Calculated properties

A surface Hf atom (bonded to 6 O, and to O of the adsorbate; 1.8 Å below the adsorbate-free surface's top heavy atom) beside intact adsorbed MoO2Cl2 on hydroxylated m-HfO₂(1̄11) with terminal and bridging OH coverages of 2.3 and 2.3 nm⁻² (areal coverage of 0.76 per square nanometer) was studied in HSE06 ΔSCF on r2SCAN+rVV10 geometries (remark: its lab check passed, but had no case like this; its calibration, in a metal, may not carry over; less sure for a transition metal in a compound), where its Hf 4f7/2 BE (vs. E_vac of the adsorbate-free surface, one-point calibration to experiment) equals 21.39 eV. A Hf atom (in Cl2H3HfN2; bonded to 2 N and 2 Cl, and to 2 O of the surface) of the adsorbed product of the step O-HfCl3* + N2H4 → O-HfCl2(NHNH2)* + HCl (earlier: HfCl4 binds at O-H and loses Cl as HCl) on OH-terminated α-cristobalite SiO₂(101) bearing 4.9 single Si–OH groups per square nanometer (areal coverage of 0.61 per square nanometer) was studied in r2SCAN ΔSCF on r2SCAN+rVV10 geometries (remark: its lab check passed, but had no case like this; its calibration, in a metal, may not carry over; the product may have lower forms; less sure for a transition metal in a compound), where its Hf 4f7/2 BE (vs. E_vac of the adsorbate-free surface, one-point calibration to experiment) equals 22.63 eV. Within r2SCAN ΔSCF on r2SCAN+rVV10 geometries, a Hf atom (in C9H24HfN3; bonded to 3 N, and to Si of the surface) of the adsorbed product of the step Si-H* + Hf(NEtMe)4 → Si-Hf(NEtMe)3* + HNEtMe on H-terminated Si₀.₅Ge₀.₅(100)-(2×1) (one H per dimer atom) (areal coverage of 0.82 per square nanometer) (remark: its lab check passed, but had no case like this; one random arrangement of the alloy; its calibration, in a metal, may not carry over; the product may have lower forms; less sure for a transition metal in a compound) is found to have a Hf 4f7/2 BE (vs. E_vac of the adsorbate-free surface, one-point calibration to experiment) of 20.01 eV. Within HSE06 ΔSCF on r2SCAN+rVV10 geometries, a Hf atom (in C12H27HfO3; bonded to 3 O, and to 2 N of the surface) of the adsorbed product of the step N-H* + Hf(OtBu)4 → N-Hf(OtBu)3* + tBuOH on Si₃N₄(0001) (β phase, NH₂: 6.0 nm⁻², NH: 6.0 nm⁻²) (areal coverage of 0.67 per square nanometer) (remark: its lab check passed, but had no case like this; its calibration, in a metal, may not carry over; the product may have lower forms; less sure for a transition metal in a compound) is found to have a Hf 4f7/2 BE (vs. E_vac of the adsorbate-free surface, one-point calibration to experiment) of 20.02 eV.